Calculated properties

According to DFT (r2SCAN), an O atom (bonded to 4 In; 3.53 Å from the defect) at an O vacancy (charge +2; the missing O was bonded to 2 In and 2 Zn; nearest metals Zn at 2.0 Å, In at 2.2 Å, Zn at 2.3 Å, In at 2.4 Å and In at 3.6 Å) in amorphous In-Zn oxide (In:Zn = 2:1) (remark: such values missed their lab check; a learned potential made the glass; includes a lasting rearrangement of the glass) has a ¹⁷O NMR quadrupolar coupling parameter C_Q of 1.81 MHz and an electric-field-gradient (EFG) asymmetry η of 0.85.